Computed values

## a C vacancy with 4 N in place of 4 Si beside it near the interface of SiO2 on the polar faces of 4H-SiC, 3.8 Å into the 4H-SiC from interface 1, the Si face, (0001), of 4H-SiC against SiO2
r2SCAN results
remark: one site in one model; shallow levels aren't counted; includes a wider rearrangement of the stack
trap charge state in equilibrium with E_F at E_v of 4H-SiC: 3 e
stable defect charge in the n-type limit (E_F = E_CBM) of 4H-SiC: 0.00 e

## the aqueous cleavage of the Si-N bond of Si(NH2)3-NHSiH3 (a cluster model of silicon nitride) by water (helped by H2SO4), 3 further explicit waters, etchant at 1 mol/L, its parts already together, associative path
ωB97M-V/SMD//B3LYP-D4 results
remark: this method missed its lab check
relative Gibbs energy of TS4 (Si-O bond forming, 25 °C, separated reactants = 0): -67.8 kJ mol⁻¹
ΔG(INT4) vs. separated reactants (adduct, 25 °C): -100.6 kJ mol⁻¹
Gibbs free energy of the fifth intermediate (adduct) relative to the separated reactants at 25 °C: -113.4 kJ mol⁻¹
Gibbs free energy of intermediate 6 (adduct) relative to the separated reactants at 25 °C: -135.6 kJ mol⁻¹
Gibbs energy of the seventh transition state relative to the separated reactants (Si-N breaks, 25 °C): -104.0 kJ/mol
free energy of the product complex with respect to the isolated reactants at 25 °C: -128.5 kJ mol⁻¹

## SiO2 glass with six Si atoms per OH group (represented by Si36O75H6), reaction Si-OH + HF → Si-F + H2O of one molecule with one Si-OH bond, one 1.62 Å bond chosen for a low-energy saddle point, first coordination shell 4 O around the attacked Si and 1 H + 1 Si around the leaving O, whose bond angle is 122°
r2SCAN+rVV10 results
remark: the glass is a bond-switching model; counted from a lower form of the glass
zero-point vibrational energy correction for the pre-reactive complex with respect to the separated molecule and glass: 0.07 eV
zero-point energy correction to the energy of reaction (from the gas-phase molecule and the empty glass, with the by-product released as free gas): 0.01 eV

## cation-codoped polar orthorhombic HfO2 containing La (6.25% of cation sites) and Nb (6.25% of cation sites), (001) thin film under +2% epitaxial strain, equal biaxial, one Hf28La2Nb2O64 SQS supercell, single-domain, Cartesian 1 along the longest lattice vector of the polar cell, 3 along +P with fluorite as the zero of polarization
r2SCAN results
remark: not checked against measurements
piezoelectric tensor component e33: -2.65 C/m²
piezoelectric tensor component e31: -4.99 C/m²
piezoelectric tensor component e32: -2.56 C/m²
piezoelectric tensor component e15: -0.87 C/m²
piezoelectric tensor component e24: 0.19 C/m²

## Si2Cl6 adsorbed on Si/Ti-terminated Ti5Si3(0001)
r2SCAN+rVV10//rev-vdW-DF2 results
remark: the same calculation in rev-vdW-DF2 missed its lab check on binding energies; run without spin, with rev-vdW-DF2's change with spin added; the program warned about an electronic state; some starts fell apart, so it may be short-lived
Gibbs adsorption energy within the harmonic approximation at 200 °C and 10 Pa: 0.19 eV
Gibbs adsorption energy within the harmonic approximation at 300 °C and 10 Pa: 0.46 eV
Gibbs adsorption energy within the harmonic approximation at 400 °C and 10 Pa: 0.72 eV

## gas-phase dissociative electron attachment e⁻ + CuCl(NMe3) → CuCl⁻ + NMe3
r2SCAN-D4//ωB97X-D3(BJ) results
remark: not checked against measurements
thermodynamic threshold (T = 0 K): 0.53 eV

## wurtzite GaN doped with 33.3% Y on the cation sites, (0001) thin film under +1% biaxial strain, one quasirandom Ga32Y16N48 supercell
r2SCAN+rVV10 results
theoretical density: 5.601 g/cc
effective frequency of polar phonons polarized perpendicular to c: 473 cm⁻¹
effective polar phonon frequency parallel to c: 381 cm⁻¹

## Si-H cleavage by HF2⁻(aq) in SiH(SiH3)2-H (cluster model for Si), associative attack at 1 molar etchant, with 4 more water molecules included explicitly
r2SCAN-D4/SMD//B3LYP-D4 results
remark: this method missed its lab check
Gibbs free energy of association of the separated reactants into the reactant complex at 25 °C: 29.9 kJ mol⁻¹
ΔG‡(TS1) vs. separated reactants (Si–F formation, 25 °C): 72.0 kJ mol⁻¹
Gibbs energy of the addition intermediate at 25 °C measured from the isolated reactants: 67.2 kJ mol⁻¹
Gibbs free energy ΔG at 25 °C of the second transition state, in which the Si–H bond breaks and hydrogen is transferred, referenced to infinitely separated reactants: 69.1 kJ mol⁻¹
free energy of the product complex with respect to the isolated reactants at 25 °C: -29.8 kJ mol⁻¹

## GaSb (No. 216), laterally shifted antiphase boundary on (110), after in-plane rigid-body translation from the ideal configuration
PBEsol on r2SCAN geometries results
remark: not checked against measurements
fault energy per unit area: 511 mJ/m²

## pristine (0001) facet of α-phase Al2O3, C atom (in CH3; bonded to 3 H, and to Al of the surface) of reacted ZnMe2 (split into CH3Zn (on O) and CH3 (on Al)), surface coverage 0.73 nm⁻²
r2SCAN ΔSCF on r2SCAN+rVV10 geometries results
remark: not checked against measurements; other products may be lower
core-level C 1s binding-energy shift (relative to C bonded to 3 H and Zn in gaseous ZnMe2): -2.10 eV
initial-state part of the C 1s shift (relative to C bonded to 3 H and Zn in gaseous ZnMe2): -1.35 eV
final-state (screening) part of the C 1s shift (relative to C bonded to 3 H and Zn in gaseous ZnMe2): -0.75 eV

## periodic bulk crystal of ScF3 (Pm-3m), etch reaction ScF3(s) + 2 HI(g) → ScFI2(g) + 2 HF(g)
RPBE//r2SCAN+rVV10 results
remark: only r2SCAN+rVV10 has a lab check's verdict
net reaction energy per atom removed: 2.95 eV

## Ta (No. 229), V_Ta-mediated Si_Ta diffusion, path: the lowest for long-range travel
RPBE results
migration energy: 0.82 eV